We ran PBEsol+SOC on maslovite (BiPtTe) and found that its highest phonon energy is 19 meV.
When Zr5Al2C3 (R-3m) is calculated with r2SCAN, the highest phonon energy is 78 meV.
When rhombohedral Y₂NiRu₃ (#166) is calculated with r2SCAN, the highest phonon energy is 32 meV.
When Y2AsS (R-3m) is calculated with r2SCAN, the highest phonon energy is 33 meV.
When conduction electrons in polar orthorhombic zirconium oxide is calculated with PBEsol on HSE06 bands+SOC, the highest phonon energy is 99 meV.
When Sc4RhGa12 (Im-3m) is calculated with r2SCAN, the highest phonon energy is 32 meV.
When orthorhombic Y₃Cu₄Si₄ (#71) is calculated with r2SCAN, the highest phonon energy is 50 meV.
When cubic NdTl₃ (#221) is calculated with r2SCAN, the highest phonon energy is 15 meV.
When hexagonal LaRhIn (#189) is calculated with r2SCAN, the highest phonon energy is 22 meV.
When rhombohedral Li₈Pb₃ (#166) is calculated with PBEsol+SOC, the highest phonon energy is 45 meV.
When LaAgSb2 (P4/nmm) is calculated with r2SCAN, the highest phonon energy is 19 meV.
When holes in m-hafnium dioxide is calculated with PBEsol on HSE06 bands+SOC (remark: At their thermal speed the carriers would travel less than 0.5 nm between collisions, so transport in bands, which the calculation assumes, doesn't hold), the highest phonon energy is 98 meV.
When Cu3Si (Imm2) is calculated with r2SCAN, the highest phonon energy is 42 meV.
When holes in cubic ordered Mg₀.₇₅Cd₀.₂₅Te (#215) is calculated with PBEsol on HSE06 bands+SOC, the highest phonon energy is 35 meV.
When Ni3CdN (Pm-3m) is calculated with r2SCAN, the highest phonon energy is 72 meV.
We ran r2SCAN on Y3MgRh3Zn2 (Amm2) and found that its highest phonon energy is 34 meV.
When Y4ZnTe3 (Cmmm) is calculated with r2SCAN, the highest phonon energy is 23 meV.
We ran r2SCAN on MgRh4Zn2Si (P4/mmm) and found that its highest phonon energy is 42 meV.
We ran PBEsol on orthorhombic Mg₂Ru₅B₄ (#55) and found that its highest phonon energy is 89 meV.
We ran r2SCAN on orthorhombic CaRhIn₄ (#51) and found that its highest phonon energy is 30 meV.
When LaOsSi3 (I4mm) is calculated with r2SCAN, the highest phonon energy is 53 meV.
When orthorhombic CaIrSn₂ (#63) is calculated with PBEsol+SOC, the highest phonon energy is 26 meV.
When tetragonal TiNb₄Mn₅ (#123) is calculated with r2SCAN, the highest phonon energy is 42 meV.
We ran PBEsol+SOC on orthorhombic CaRhSn₂ (#63) and found that its highest phonon energy is 26 meV.